InAs (P63mc), IDB* configuration of the (11-20) inversion domain boundary, repeated every 30 Å by r2SCAN (remark: not checked against measurements; a shift away from the gap comes only from the repetition) -> calculated bandgap narrowing -0.028 eV, valence band maximum relative to that of the perfect crystal -0.008 eV, conduction band offset relative to the perfect crystal (positive upward) 0.020 eV
interstitial O in amorphous InGaZnO4 of low density (4.75 g/cm³), at a site where it rests at charge 0 as a peroxide ion, with O bonded to In at 2.17 Å, In at 2.25 Å, and O bonded to Zn at 2.09 Å, In at 2.16 Å by HISS (remark: a learned potential made the glass; not checked against measurements, and a related check on crystals missed; a single hole may be bound too weakly; one site in one model; includes a lasting rearrangement of the glass) -> effective Hubbard correlation energy U of the defect -1.28 eV
amorphous ternary oxide containing gallium and zinc in a mole ratio of 1 to 5, O atom (bonded to 3 Zn; 3.59 Å from the defect) at interstitial H (charge -1; as a hydroxyl; nearest metals Zn at 2.4 Å, Zn at 2.4 Å, Zn at 2.6 Å, Zn at 2.6 Å and Zn at 3.3 Å) by LAK on r²SCAN geometries (remark: such values missed their lab check; a learned potential made the glass; it may ionize in a larger cell; metals trap two of the electrons, and in HSE06 such forms are almost never as stable as charge +1; includes a lasting rearrangement of the glass) -> nuclear quadrupole coupling constant C_Q of ¹⁷O 2.85 MHz
AlN (wurtzite, overall cation-site occupancy: Mg 12.5%, Zr 12.5%, adjacent basal planes filled with dopants in turn), stress-free, Al36Mg6Zr6N48 cell by r2SCAN (remark: the same calculation in HSE06 missed its lab check) -> calculated bandgap energy (counting any defect levels) 2.5 eV
WO3-capped bcc W(100), thin cap generated by melt-quench, layer of 45 atoms per nm², mean of 2 samples, 161 Å² surface cell by PBEsol + Boltzmann transport (remark: the same calculation in r2SCAN missed its lab check; a learned potential made the layer; the bare face reconstructs in this cell; a lower electronic state was found but not used) -> 1 − p, with p the Fuchs specularity parameter (0 for specular reflection) 0.792, slope of film resistivity versus inverse thickness per surface, thick-film limit 13.70 μΩ cm nm
bare Cu(111) surface, Cl atom (bonded to 3 Cu of the surface) of the adsorbed product of the step SiH2Cl2 → SiH2Cl* + Cl*, coverage 1.14 per nm² by RPBE ΔSCF on r²SCAN+rVV10 geometries (remark: not checked against measurements; the product may have lower forms) -> chemical shift of the chlorine 2p3/2 binding energy relative to chlorine bonded to silicon in SiH2Cl2 vapour, corrected by adding the work function of the adsorbate-free surface -3.38 eV
gaseous Sr(allyl)⁻, singlet, anion of: (allyl)strontium by ωB97X-D3(BJ) -> zero-point energy correction 1.837 eV
Al_6 cluster on α-cristobalite SiO2(101) with 4.9 single silanols per nm², lowest flat-lying form by r²SCAN+rVV10 (remark: the flat form isn't level) -> minimum Al–Al distance within the cluster 2.46 Å, nearest-neighbor distance to a surface O atom 2.02 Å, Hirshfeld-partitioned net spin moment on the supported cluster 0.1 μ_B, cluster–substrate binding energy excluding the relaxation of the detached cluster (positive = bound) 1.52 eV
hexagonal La2O3, interstitial H atom neighboring an interstitial H atom (H_i–H_i), charge +2, at a 4-fold site of O, C1 but nearly Cs symmetry, atom: the other of the defect's two H, with 1 O and 3 La as neighbours by r2SCAN -> H···O distance to the nearest acceptor that the O–H bond points toward 1.69 Å, donor–acceptor distance d(O···O) for the closest acceptor faced by O–H 2.68 Å, ∠O–H···O (nearest acceptor faced by O–H) 175 degrees
m-HfO2, Rh-for-Hf substitution (RhHf), net spin 0 μB at charge -3 and 1 μB at charge -4, in a metastable form at charge -3 by r²SCAN + one-dimensional multiphonon theory with HSE06 coupling (remark: a lower electronic state was found; one charge is never the lowest (negative U); the repulsion is overstated; depends on where the coupling is taken; such values missed their lab check badly, and real capture can be far faster) -> electron trapping cross-section at 300 K, direct multiphonon mechanism, trap charge -3 before capture 7.5e-23 cm²
a-In–Ga–Zn–O with cation ratio In:Ga:Zn = 3:1:2, O atom (bonded to 3 In and 1 Ga; 2.54 Å from the defect) at an O vacancy holding two H (charge 0; as two H on metals; the missing O was bonded to 4 In; nearest metals In at 1.9 Å, In at 2.2 Å, In at 2.4 Å, In at 2.4 Å and Ga at 3.4 Å) by r2SCAN (remark: such values missed their lab check; a learned potential made the glass) -> nuclear quadrupole coupling constant C_Q of ¹⁷O -2.57 MHz, EFG asymmetry parameter η 0.82
SiMe4 adsorbed on bare NiSi(010), in the setting Pnma, whose b is the shortest axis, coverage 0.89 per nm², intact by r²SCAN+rVV10 (remark: the thin slab distorts; the surface is metastable, as it has a lower form) -> net QTAIM charge of the adsorbate -0.01 e, adsorbate-induced work-function shift, Δφ -0.51 eV